Simulation summary

With DFT-r2SCAN, we obtain for a substitutional Ni impurity at the Fe site (Ni$_{Fe}$) in MgHfFe$_{4}$ in F$\bar{4}$3m, cubic (sublattice concentration 1/16) a density of states within about 0.4 eV of the Fermi energy of 0.726 states/eV per atom, a spin polarization ratio near the Fermi energy of -43.52 %, a total spin moment per cell of 30.63 μ_B and a max. atomic spin moment m$_{s}$ of 2.453 μ_B.
Calculations on neutral In on the Au site (In$_{Au}$) in BaAuIn$_{2}$Ge in I4mm, tetragonal (supercell of 25 atoms) with BEEF-vdW yield a density of states within about 0.4 eV of the Fermi energy of 0.336 states/eV per atom.
With SOGGA, we obtain for a substitutional Mn impurity at the Ni site (Mn$_{Ni}$) (site 2 of 5) in Ni$_{12}$Sn$_{3}$Sb in P4/mmm, tetragonal (x_Mn = 8.33%) a density of states within about 0.4 eV of the Fermi energy of 0.765 states/eV per atom, a spin polarization ratio near the Fermi energy of -3.13 %, a total spin moment per cell of 2.633 μ_B and a max. atomic spin moment m$_{s}$ of 2.862 μ_B.
With DFT-r2SCAN, we obtain for Mg$_{2}$NiGa$_{8}$ in P4/mmm, tetragonal a density of states within about 0.4 eV of the Fermi energy of 0.335 states/eV per atom.
With DFT-PBEsol, we obtain for Sn substituting for Ga in LaGa in C2/c (1 in 14) a density of states within about 0.4 eV of the Fermi energy of 1.049 states/eV per atom.
Calculations on a neutral vacant Pt site (Va$_{Pt}$) in PtAu$_{2}$ in P$\bar{3}$m1, trigonal (supercell of 27 atoms) with rMS-RPBEl yield a density of states within about 0.4 eV of the Fermi energy of 0.518 states/eV per atom.
With DFT-r2SCAN, we obtain for Ti$_{5}$Ru$_{6}$Sb in Immm, orthorhombic (remark: doubtful: the average over energy may be far from the value at the Fermi level itself, and can even change the other way) a density of states within about 0.4 eV of the Fermi energy of 0.597 states/eV per atom.
With r2SCAN+D3(BJ)-ATM, we obtain for a neutral vacant Cu site (Va$_{Cu}$) (next to 3 Al and 9 Cu) in Ag$_{2}$Cu$_{3}$Al$_{2}$ in R3m, rhombohedral (supercell of 28 atoms) a density of states within about 0.4 eV of the Fermi energy of 0.290 states/eV per atom.